WMo [Cmmm], (010) surface, 11.1 Å film by GGA-PBEsol -> vacuum work function 4.71 eV
In2GaAlP4 [R3m], Hg substituting for Al, 1 in 4 by GGA-PBE (remark: doubtful) -> cell spin magnetic moment 0.334 μB, largest single-site spin moment (m$_{max}$) 0.025 μB
ZrSnS$_{3}$Se [No. 156], Se$_\text{Sn}^{×}$, supercell size: 24 atoms by HSE06@PBE -> computed largest gap near E$_{F}$ 1.565 eV, computed energy separation between the highest filled and lowest empty states 1.565 eV
ordered Cd$_{0.75}$Zn$_{0.25}$S [No. 215] by r²SCAN -> a 5.756 angstrom
Y$_{2}$Mn$_{2}$AlSb [No. 38], (0 1 0)-oriented surface, slab thickness = 3.9 Å by GGA-PBEsol -> net magnetization 1.08 μ_B/atom
ordered Mg$_{0.5}$Zn$_{0.5}$O [No. 59], N$_\text{O}$ (next to 2 Mg and 4 Zn), -2% (010) epitaxial strain, dopant fraction 1/16 by GGA-PBEsol -> cell spin magnetic moment 0.999 μB, largest single-site spin moment (m$_{max}$) 0.296 μB
alpha-cristobalite-like CO$_{2}$, (0 0 1)-oriented surface, slab thickness = 7.1 Å by HSE -> E$_{vac}$ − E$_{VBM}$ 10.59 eV
In$_{2}$GaAl$_{2}$Sb$_{5}$ [No. 8] by LDA -> computed energy separation between the highest filled and lowest empty states 0.000 eV
Ga2Al2GeO8 [Cm], neutral Al vacancy (4-fold site), 26-atom cell by revPBE -> cell spin magnetic moment 3 μB, largest single-site spin moment (m$_{max}$) 0.629 μB
RuIrSi$_{2}$ [No. 123] by GGA-PBEsol -> density of states within about 0.4 eV of the Fermi energy 0.648 states/eV per atom
HgSe, (110) film, about 9 Å thick, with Te for the outermost Se by HSE -> E$_{vac}$ − E$_{VBM}$ 5.22 eV
CuAl2-type CrSb2 [I4/mcm], (101) surface, 6.5 Å film by LDA -> vacuum work function 4.71 eV